Computed values

Calculations on the reaction Ru(EtCp)2(g) + CH3OH(g) → Ru(s) + 2 EtCpH(g) + HCHO(g) (EtCpH: 1-ethylcyclopentadiene) with optB88-vdW//rev-vdW-DF2 (remark: this method missed its lab check, putting depositions too far uphill) yield an electronic reaction energy ΔE_r of 1.16 eV, a Gibbs free energy of reaction at 200 °C and 1 bar partial pressure of each gas of 0.08 eV, a Gibbs free energy of reaction at 300 °C and 1 bar partial pressure of each gas of -0.12 eV and a Gibbs free energy of reaction at 400 °C and 1 bar partial pressure of each gas of -0.31 eV.
Calculations on the reaction Rh(C2H4)2(acac)(g) + 8 N2O(g) → Rh(s) + 2 C2H4(g) + 5 CO2(g) + 7/2 H2(g) + 8 N2(g) (acac: acetylacetonate) with RPBE//rev-vdW-DF2 (remark: this method missed its lab check, putting depositions too far uphill) yield an electronic reaction energy ΔE_r of -18.37 eV, a Gibbs free energy of reaction at 200 °C and 1 bar partial pressure of each gas of -25.84 eV, a Gibbs free energy of reaction at 300 °C and 1 bar partial pressure of each gas of -27.16 eV and a Gibbs free energy of reaction at 400 °C and 1 bar partial pressure of each gas of -28.50 eV.
Calculations on the overall ALD reaction MoCl4(g) + 2 SiH4(g) → Mo(s) + 2 SiCl2(g) + 4 H2(g) with RPBE//rev-vdW-DF2 (remark: this method missed its lab check, putting depositions too far uphill) yield an electronic reaction energy ΔE_r of 0.53 eV, a Gibbs free energy of reaction at 200 °C and 1 bar partial pressure of each gas of -1.40 eV, a Gibbs free energy of reaction at 300 °C and 1 bar partial pressure of each gas of -1.76 eV and a Gibbs free energy of reaction at 400 °C and 1 bar partial pressure of each gas of -2.13 eV.
Calculations on the reaction Ir(EtCp)(CO)2(g) → Ir(s) + cyclo[C(CHCH3)CHCHCHCH](g) + 2 CO(g) + 1/2 H2(g) with r²SCAN+rVV10//rev-vdW-DF2 (remark: this method missed its lab check, putting depositions too far uphill) yield an electronic reaction energy ΔE_r of 2.62 eV, a Gibbs free energy of reaction at 200 °C and 1 bar partial pressure of each gas of 0.59 eV, a Gibbs free energy of reaction at 300 °C and 1 bar partial pressure of each gas of 0.22 eV and a Gibbs free energy of reaction at 400 °C and 1 bar partial pressure of each gas of -0.14 eV.